Simulation summary

Formula & Space group & Case & Theory & Remark & Specific surface energy [J/m^2] \\
\hline
(100)-oriented orthorhombic GaIn2SeTe2 surface & #44 & 6.3 Å film & r²SCAN & - & 0.36 \\
(11-20)-oriented hexagonal AsC2GeZr4 surface & #187 & 5.0 Å film & HSE03 & doubtful: it includes the strain energy of another functional's geometry & 2.07 \\